At the DFT-r2SCAN level, SrAg [Pnma, no. 62] shows an absorption of a small sphere in water (400 to 700 nm) of 42 μm²/μm³ and an absorption of a small sphere in water (700 to 1350 nm) of 6.8 μm²/μm³.

According to DFT-r2SCAN, La$_{6}$Rh$_{2}$Sn [C2/m, no. 12] has an absorption of a small sphere in water (400 to 700 nm) of 16 μm²/μm³ and an absorption of a small sphere in water (700 to 1350 nm) of 5.2 μm²/μm³.

At the DFT-r2SCAN level, Zr$_{4}$PdN$_{2}$ [Cmcm, no. 63] shows an absorption of a small sphere in water (400 to 700 nm) of 18 μm²/μm³ and an absorption of a small sphere in water (700 to 1350 nm) of 5.3 μm²/μm³.

At the DFT-r2SCAN level, Ba$_{2}$ZnAl$_{4}$Ge$_{3}$ [P-4m2, no. 115] shows an absorption of a small sphere in water (400 to 700 nm) of 13 μm²/μm³ and an absorption of a small sphere in water (700 to 1350 nm) of 4.5 μm²/μm³.

According to r²SCAN+rVV10, Sn$_{6}$SbSe$_{3}$S$_{2}$ [C2/m, no. 12] has an absorption of a small sphere in water (400 to 700 nm) of 9.5 μm²/μm³ and an absorption of a small sphere in water (700 to 1350 nm) of 3.2 μm²/μm³.

At the DFT-r2SCAN level, ZrNbSnC [P-3m1, no. 164] shows an absorption of a small sphere in water (400 to 700 nm) of 14 μm²/μm³ and an absorption of a small sphere in water (700 to 1350 nm) of 6.0 μm²/μm³.

At the DFT-r2SCAN level, Sc$_{2}$ZnSn$_{2}$ [P4/mbm, no. 127] shows an absorption of a small sphere in water (400 to 700 nm) of 14 μm²/μm³ and an absorption of a small sphere in water (700 to 1350 nm) of 5.2 μm²/μm³.

At the DFT-r2SCAN level, Pd$_{3}$AgHg$_{2}$ [Cmmm, no. 65] shows an absorption of a small sphere in water (400 to 700 nm) of 23 μm²/μm³ and an absorption of a small sphere in water (700 to 1350 nm) of 5.8 μm²/μm³.